DFT results

Calculations on a Zn atom (with a share of the trapped electrons; neighbours O at 1.98, 2.05 and 2.23 Å; nearest metal In at 2.66 Å; 1.99 Å from the defect) at an O vacancy holding one H (charge -1; as H on metal; the missing O was bonded to 2 In, 1 Ga and 1 Zn; nearest metals In at 1.9 Å, Ga at 1.9 Å, Zn at 2.0 Å, In at 2.7 Å and Ga at 3.6 Å) in amorphous phase of InGaZnO₄ (270 K/ps quench) with LAK ΔSCF on r²SCAN geometries (remark: not checked against measurements; a learned potential made the glass; it may ionize in a larger cell; metals trap two of the electrons, and in HSE06 such forms are almost never as stable as charge +1; without the cell's charged background, about 0.2 eV higher per unit of positive charge) yield a ΔBE(Zn 2p) relative to the Zn mean in the defect-free film of 0.17 eV.